| compound | system | theory | remark | core-level Ga 2p3/2 binding-energy shift (relative to the substrate's own line) [eV] | initial-state part of the Ga 2p3/2 shift (relative to the substrate's own line) [eV] | final-state (screening) part of the Ga 2p3/2 shift (relative to the substrate's own line) [eV] |
|---|---|---|---|---|---|---|
| amorphous InGaZnO4 surface with OH at an areal density of 6.9 nm⁻² | surface Ga atom (bonded to 4 O, and to N of the adsorbate; 0.8 Å below the adsorbate-free surface's top heavy atom) beside intact adsorbed Hf(NMe2)4, coverage 0.86 per nm² | r2SCAN ΔSCF on r2SCAN+rVV10 geometries | its lab check passed, but had no case like this; one small patch, and a learned potential made the glass; the surface is metastable, as it has a lower form | 0.03 | -0.18 | 0.21 |